DFT results

According to r²SCAN, a (011) slab of monoclinic thorium tellurite [P2_1/c] has an ionization energy of 6.2 eV.
According to RPBE, a (100) slab of cubic magnesium zinc nitride (Mg3ZnN) [Pm-3m] has an adsorption energy of C by RPBE of 2.83 eV.
At the rev-vdW-DF2 level, trigonal yttrium carbide (Y3C2) [P-3m1] shows a volume of 21 Å³/atom.
As measured, ZrCo2 (Fd-3m) has a bulk modulus of 153 GPa. According to GGA-PBEsol, cubic Zr-Co compound ZrCo2 [Fd-3m] has a bulk modulus of 209 GPa.
According to r2SCAN, from the Fermi surface, orthorhombic tantalum aluminum carbide (Ta3AlC) [Cmcm] has a mean plasma frequency of 3.61 eV.
According to r2SCAN+rVV10, monoclinic Ag2ZnSnTe3S [Cm] has an elongation of the equilibrium shape of 1.05, a flatness of the equilibrium shape of 1.002, a share of the equilibrium shape on its main form of face of 20 %, a mean surface energy of the equilibrium shape of 0.43 J/m², a formation energy of a 5 nm particle of -0.165 eV per atom and a sphericity of the equilibrium shape of 0.95.
According to r²SCAN, cubic V-Pd-Au compound VPd6Au [Fm-3m] has a shear modulus of 56 GPa and a Young's modulus of 151 GPa.
According to RPA on RPBE's orbitals, for r2SCAN's lowest face, LaSnH [Cmcm] has a surface energy by the RPA of 0.96 J/m².
According to RPA, on RPBE's structures, the (001) surface of Pd5AgP [P4/mmm] has an adsorption energy of OH in the RPA of 0.42 eV, an adsorption energy of O in the RPA of 1.46 eV and an adsorption energy of O less that of OH in the RPA of 1.04 eV.
At the HSE06+D3 level, rhombohedral calcium bismuth telluride (CaBi2Te4) [R-3m] shows a net moment of 0.0 μB/atom.
According to r²SCAN, the (013) surface of MoRh2 [Pnma] has a work function of 4.5 eV.
According to r²SCAN, α-cadmium chromate has a shear modulus of 27 GPa and a Young's modulus of 70 GPa.